Computed values

monoclinic Na₂Zn₂Si₂O₇ (C2) | r²SCAN | computed smallest valence-to-conduction band separation at the same k-point 4.26 eV
rhombohedral Ca₇Si₂Sb₂ (R3̄m) | HSE | computed smallest valence-to-conduction band separation at the same k-point 1.36 eV
hexagonal TiSbI₃Br₄ (P6₃mc) | HSE | computed smallest valence-to-conduction band separation at the same k-point 2.39 eV
monoclinic Cs₂PbHgCl₆ (C2/m) | r2SCAN+rVV10 | computed smallest valence-to-conduction band separation at the same k-point 2.92 eV
monoclinic HfBrCl (P2₁/m) | HSE | computed smallest valence-to-conduction band separation at the same k-point 1.11 eV
monoclinic Ca₂YMoO₆ (P2₁/c) | r2SCAN+U | computed smallest valence-to-conduction band separation at the same k-point 1.14 eV
tetragonal GaBAs₂ (I4̄2d) | HSE | computed smallest valence-to-conduction band separation at the same k-point 1.61 eV
tetragonal Fr₃AuSn₄ (P4̄m2) | HSE | computed smallest valence-to-conduction band separation at the same k-point 0.98 eV
rhombohedral AgNiF₃ (R3̄) | r2SCAN+U | computed smallest valence-to-conduction band separation at the same k-point 2.02 eV
orthorhombic RaVHO₂ (Cmcm) | r2SCAN+U+rVV10 | computed smallest valence-to-conduction band separation at the same k-point 1.70 eV
monoclinic AcTaO₄ (C2/c) | HSE | computed smallest valence-to-conduction band separation at the same k-point 6.09 eV
trigonal NaSrLuCl₆ (P3̄1c) | GGA-PBE | computed smallest valence-to-conduction band separation at the same k-point 5.48 eV